{"formula": "UAgCl₆", "sg": "C2/m", "xc": "r²SCAN+rVV10", "zz component of the Ag electric-field-gradient tensor in its principal axis system [×10²¹ V/m²]": 3.88, "η of the EFG at Ag": 0.42}
{"formula": "Ni4Ge3Si", "sg": "P21/m", "xc": "r²SCAN", "imaginary part of the interband dielectric function at 3 eV": 14, "imaginary part of the interband dielectric function at 5 eV": 13}
{"formula": "CoLaCsCl₆", "sg": "C2", "xc": "r²SCAN+U+rVV10 shifted to the HSE06 gap", "RI (long-wavelength limit)": 1.66, "electronic dielectric constant": 2.74, "n(589 nm)": 1.68, "long-wavelength birefringence": 0.024, "birefringence Δn at 589 nm": 0.027, "Abbe coefficient": 39}
{"formula": "MgPt3Zn2", "sg": "P4/mmm", "xc": "r²SCAN", "formation energy per atom [eV per atom]": -0.73}
{"formula": "In₃TlBr₄", "sg": "Cmmm", "xc": "r²SCAN+rVV10", "energy above the convex hull [meV atom⁻¹]": 66, "E_coh [eV per atom]": 2.76, "ρ [g/cm3]": 5.10, "energy of formation including the spin-orbit interaction [eV per atom]": -0.701}
{"formula": "Sr5Sn3F", "sg": "I4/mcm", "xc": "r²SCAN", "worst-axis resistivity scaling figure of merit ρ_0 × λ [×10⁻¹⁶ Ω m²]": 119, "spin polarisation of the current [%]": -59}
{"formula": "Cu₄Pd₃Hf₂", "sg": "C2/m", "xc": "r²SCAN", "CIE L*": 75, "redness (a*)": 0.00, "CIELAB yellow-blue coordinate b*": -2, "C*": 2}
{"formula": "LaP6N12H4", "sg": "Aem2", "xc": "r²SCAN shifted to the HSE06 gap", "RI (long-wavelength limit)": 2.19, "electronic dielectric constant": 4.81, "n(589 nm)": 2.07, "long-wavelength birefringence": 0.134, "birefringence Δn at 589 nm": 0.254, "E_onset (direct absorption, α = 1/μm) [eV]": 1.39}